Calculated properties

| Compound | Symmetry | System | Method | Remark | Result |
|---|---|---|---|---|---|
| Cu2ZrS3 | - | Cu_{S} (q = 0) (next to 3 Cu and 1 Zr) in a sheet, 36 atoms per supercell | PBEsol | - | net spin magnetisation per cell 0.998 Bohr magnetons; maximum site-projected spin moment 0.155 Bohr magnetons |
| rhombohedral ScInS2 | R-3m | Cd_{In}, substituted fraction x = 1/7 | r²SCAN | doubtful | net spin magnetisation per cell 0.480 Bohr magnetons; maximum site-projected spin moment 0.134 Bohr magnetons |
| monoclinic ordered Hg0.25Zn0.75S0.75Te0.25 | Cm | V_{Hg} (q = 0), 32 atoms per supercell | mTASK | doubtful: the moment doesn't fit the electron count, so bands are partly filled on this k-mesh | net spin magnetisation per cell 0.668 Bohr magnetons; maximum site-projected spin moment 0.136 Bohr magnetons |
| tetragonal Gd2Mo3O12 | - | vanadium incorporated on the Mo sublattice (site 1 of 2), substituted fraction x = 1/6 | r²SCAN | - | net spin magnetisation per cell 29 Bohr magnetons; maximum site-projected spin moment 6.749 Bohr magnetons |
| orthorhombic ordered Ga0.5Al0.5P0.25As0.75 | Pmm2 | H_{i} (q = 0), 32 atoms per supercell | vdW-DF-C09 | - | net spin magnetisation per cell 0.918 Bohr magnetons; maximum site-projected spin moment 0.252 Bohr magnetons |
| tetragonal Cu3Ga3SiSe8 | P-4 | Mn_{Cu} (site 2 of 2), substituted fraction x = 1/6 | PBEsol | - | net spin magnetisation per cell 4.077 Bohr magnetons; maximum site-projected spin moment 3.691 Bohr magnetons |
| orthorhombic ordered Sc0.75Ga0.25N | Pmmm | Si_{N} (site 4 of 5), 12.5% Si-doped | HSE06 | doubtful | net spin magnetisation per cell 0.200 Bohr magnetons; maximum site-projected spin moment 0.040 Bohr magnetons |
| monoclinic ZrO2 | P21/c | Mg_{Zr}, substituted fraction x = 1/8 | r²SCAN | - | net spin magnetisation per cell 2 Bohr magnetons; maximum site-projected spin moment 0.655 Bohr magnetons |
| monoclinic ordered Cd0.4Zn0.6Te | Cm | Ga_{Cd} (site 2 of 2), substituted fraction x = 1/6 | LDA | doubtful: the moment doesn't fit the electron count, so bands are partly filled on this k-mesh | net spin magnetisation per cell 0.616 Bohr magnetons; maximum site-projected spin moment 0.159 Bohr magnetons |
| MgLa2GeO6 | R-3 | C substituting for O, 8.33% C | PBEsol | - | net spin magnetisation per cell 2 Bohr magnetons; maximum site-projected spin moment 0.974 Bohr magnetons |
| tetragonal HgCr2O4 | I41/amd | H_{i} (q = 0), 28 atoms per supercell | r²SCAN | doubtful | net spin magnetisation per cell 0.333 Bohr magnetons; maximum site-projected spin moment 2.439 Bohr magnetons |
| orthorhombic SrPtH4 | Immm | Cu_{i} (q = 0), 36 atoms per supercell | r²SCAN | doubtful | net spin magnetisation per cell 0.175 Bohr magnetons; maximum site-projected spin moment 0.013 Bohr magnetons |
| tetragonal Ba3InS4Cl | I4/mcm | V_{Ba} (q = 0) (10-fold site), 36 atoms per supercell | RS-DDH | - | net spin magnetisation per cell 2 Bohr magnetons; maximum site-projected spin moment 0.212 Bohr magnetons |
| hexagonal Ni2Mo3O8 | P63mc | Cr_{Ni} (4-fold site), substituted fraction x = 1/4 | HSE06 | doubtful: the run may have ended in a false, metastable or unconverged electronic or spin state | net spin magnetisation per cell 6 Bohr magnetons |
| KInSbH | R3m | neutral Sb vacancy, 52-atom cell | HSE06 | doubtful | net spin magnetisation per cell 1 Bohr magnetons |
| rhombohedral CsNbCl6 | R-3m | W_{Nb}, substituted fraction x = 1/4 | r2SCAN0 | - | net spin magnetisation per cell 1 Bohr magnetons; maximum site-projected spin moment 0.792 Bohr magnetons |
| MgCdSe2 | Cm | Ag substituting for Cd (site 2 of 2), 1 in 8 | PBEsol | doubtful: it relaxed to a cell whose proportions differ from the given one's by over 8% | net spin magnetisation per cell 0.591 Bohr magnetons; maximum site-projected spin moment 0.088 Bohr magnetons |
| orthorhombic ordered CdSe0.75Te0.25 | Amm2 | V_{Cd} (q = 0) (next to 4 Se), 32 atoms per supercell | PBEsol+D3 | doubtful: the moment doesn't fit the electron count, so bands are partly filled on this k-mesh | net spin magnetisation per cell 0.550 Bohr magnetons; maximum site-projected spin moment 0.093 Bohr magnetons |
| monoclinic Mg3SeTe2 | Cc | Ag_{Mg} (site 1 of 3), substituted fraction x = 1/18 | r2SCAN+D3(BJ)-ATM | - | net spin magnetisation per cell 1 Bohr magnetons; maximum site-projected spin moment 0.231 Bohr magnetons |
| H3Fe2O3Cl | R-3m | Co substituting for Fe (4-fold site), 1 in 8 | r²SCAN | - | net spin magnetisation per cell 31 Bohr magnetons; maximum site-projected spin moment 3.645 Bohr magnetons |
| monoclinic RbFeSe2 | C2/c | V_{Fe} (q = 0), 32 atoms per supercell | r2SCAN+rVV10 | - | net spin magnetisation per cell 2 Bohr magnetons; maximum site-projected spin moment 3.434 Bohr magnetons |
| orthorhombic MnBiS2Cl | Pnma | V_{Cl} (q = 0), 40 atoms per supercell | PBEsol | not the ground state; doubtful | net spin magnetisation per cell 39 Bohr magnetons |
| monoclinic WO3 | P21/c | Pd_{W} (site 1 of 2), substituted fraction x = 1/8 | r²SCAN | doubtful | net spin magnetisation per cell 2 Bohr magnetons |
| β-PtO2 | Pnnm | V_{Pt} (q = 0), 24 atoms per supercell | HLE17 | - | net spin magnetisation per cell 4 Bohr magnetons; maximum site-projected spin moment 0.432 Bohr magnetons |